Simulation summary

crystal & space group & case & theory & remark & result \\
\hline
wurtzite AlN & - & H–H complex (H$_\text{i}$–H$_\text{i}$), charge -1, spin 1/2, about C3v symmetry, nucleus: Al with 4 N at 1.87 to 1.90 Å, 3.67 Å from the atom with the most spin, mean of 3 alike & r2SCAN on HSE06 geometries & this charge is never the stable one & quadrupole coupling constant C$_Q$(²⁷Al) -1.29 MHz; Voronoi atomic spin population ρ 0.003 electrons \\
amorphous InGaZnO$_4$ surface bearing 6.9 OH groups per nm² & - & reaction HfCl4 → HfCl4* (between the inhibitors) at a full inhibitor layer of (dimethylamino)trimethylsilane (bound by SiMe3(NMe2) + H* → SiC3H9* + C2H7N; 3.4 per nm²), less one molecule per cell,, supercell area 1.16 nm², p$_{gas}$ = 10 Pa & transition-state theory on rev-vdW-DF2//r2SCAN+rVV10 & not checked against measurements; from a constrained structure, not a true saddle; one patch of a glass that a learned potential made; the slab has a lower form; the top may be a constrained point on the way into the layer; with estimated vibrations & log10 of the site-normalised net rate (s⁻¹) at 150 °C, parallel reactions not considered -1.6; log10 of the site-normalised net rate (s⁻¹) at 250 °C, parallel reactions not considered -1.4; log10 of the site-normalised net rate (s⁻¹) at 350 °C, parallel reactions not considered -1.3 \\
gas-phase reaction Sn(NEt2)4 + NH3 → Sn(NH2)(NEt2)3 + HNEt2 & - & - & PBE0-D3(BJ) & not checked against measurements & enthalpy of reaction at 298 K -4.9 kJ/mol; entropy of reaction at 298 K and 1 bar 54 J/(mol K) \\
cyclic CH$_2$CH$_2$CH$_2$CHCH adsorbed on the Ru(10$\bar{1}$1) surface & - & - & detailed balance with unit sticking on rev-vdW-DF2 & this method missed its lab check on binding energies & log10 k$_{des}$(200 °C) in s⁻¹ -1.4; log10 k$_{des}$(300 °C) in s⁻¹ 2.0; log10 k$_{des}$(400 °C) in s⁻¹ 4.3 \\
Hf$_{0.5}$Zr$_{0.5}$O$_2$ in the polar orthorhombic Pca2_1 structure with La replacing 12.5% and Ge replacing 6.25% of the cations, charge-balanced by vacancies on 3.12% of the O sites & - & zero stress, single Hf$_{13}$Zr$_{13}$La$_4$Ge$_2$O$_{62}$ SQS, single domain, axis 1 ∥ long axis, axis 3 ∥ P (fluorite reference) & DFT-LDA & not checked against measurements; the polar phase is strongly distorted & elastic stiffness C$_{44}$ 55 GPa; elastic stiffness C$_{55}$ 45 GPa; elastic stiffness C$_{66}$ 85 GPa \\
Re/Re(0001), single adatom at an A-type step & - & - & transition-state theory on RPBE with r2SCAN+rVV10's prefactor & the same calculation in r2SCAN+rVV10 missed its lab check on barriers; the prefactor is assumed, and may be tenfold off & push-out rate per path for descending the step at 25 °C 0.0060 s⁻¹; push-out rate per path for descending the step at 100 °C 5.3 s⁻¹; push-out rate per path for descending the step at 250 °C 12000 s⁻¹; push-out rate per path for descending the step at 400 °C 900000 s⁻¹ \\
suspended 4-cation-layer-thick TiO$_2$ membrane cut parallel to the (101) plane of anatase (I41/amd) & - & (2×1) cell, 2 H$_2$O(ads)/39 Å² on each side & r2SCAN+rVV10 & not checked against measurements & ⟨M–O⟩ bond length of 2-coordinated surface O atoms 1.87 angstrom; average Bader charge on surface O atoms bonded to 2 cations -1.11 e; ⟨M–O⟩ bond length of 3-coordinated surface O atoms 1.97 angstrom; average Bader charge on surface O atoms bonded to 3 cations -1.19 e; average M–H$_2$O bond length for surface H$_2$O coordinated to 1 cation 2.30 angstrom; mean Bader charge q$_B$ of surface H$_2$O ligands bound to 1 metal centre 0.03 e \\
zinc-blende AlAs & F-43m & Hf on Al's site, charge +1, no free-carrier scattering, 1e20 defects/cm³ & HSE06 (partly with r2SCAN force constants) + T-matrix and Boltzmann transport & the same calculation in r2SCAN missed its lab check on dopants that give free carriers & average inverse relaxation time for phonon-defect scattering at 0.5 THz (mass term only) 0.071 ns⁻¹; average inverse relaxation time for phonon-defect scattering at 1 THz (mass term only) 1.8 ns⁻¹; average inverse relaxation time for phonon-defect scattering at 1.5 THz (mass term only) 26 ns⁻¹; average inverse relaxation time for phonon-defect scattering at 2 THz (mass term only) 190 ns⁻¹; average inverse relaxation time for phonon-defect scattering at 3 THz (mass term only) 45 ns⁻¹; average inverse relaxation time for phonon-defect scattering at 4 THz (mass term only) 41 ns⁻¹ \\
Li$_2$MgIn & Fm$\bar{3}$m & orientation-averaged, single crystal, diffuse surface scattering (p = 0) & RPBE + a Boltzmann size-effect model & not checked against measurements; its bulk resistivity comes from a calculation that missed its lab check & resistivity of a 5 nm wide square wire at 295 K 33.2 μΩ cm; resistivity of a 10 nm wide square wire at 295 K 21.5 μΩ cm; resistivity of a 20 nm wide square wire at 295 K 15.6 μΩ cm; resistivity of a 50 nm wide square wire at 295 K 12.2 μΩ cm \\
Si substituting for Ni at the coincidence interface of Pnma NiSi(010) with Ta-terminated WC-type TaN(0001) & - & Γ = 1/1.42 nm⁻² (antisite atoms), 5:19 surface-cell registry, azimuthal rotation 7.4°, TaN strained 3.5% and -3% & r2SCAN meta-GGA & not checked against measurements; an idealized interface, with no sites tried inside the TaN; a lower, rearranged form on a fracture surface isn't counted; the host has moments that may be an artifact; the conductor would break within itself first & free-surface segregation energy from a substitutional site in bulk NiSi (negative if bound) (antisite atom on the TaN fracture surface) -2.43 eV \\
α-cristobalite SiO2(101) with 4.9 Cl per nm² & - & etch step (*O)3SiCl + H2O(g) → (*O)3Si(OH) + HCl(g) (H2O replacing Cl), 1.63 nm² cell & HSE06-D3(BJ)//r2SCAN+rVV10 & r2SCAN+rVV10 missed its lab check on barriers; a higher saddle may lie on the way & intrinsic activation energy (relative to the adsorbed reactant) 0.86 eV; saddle-point energy relative to the separated reactants 0.65 eV; reverse activation energy from the adsorbed products 1.04 eV; overall barrier including desorption (largest rise from any state to a later one) 0.86 eV \\
bare Au(111) & - & ordered monolayer of the thiol C8H18S (R-SH → RS* + ½ H2, R = octyl), 4.58 molecules per nm², 1 per cell & rev-vdW-DF2 & this kind of calculation missed its lab check; without the metal adatoms that real thiolates bind; such changes were mostly too negative; without the herringbone reconstruction & work function shift ΔΦ on coating -1.44 eV \\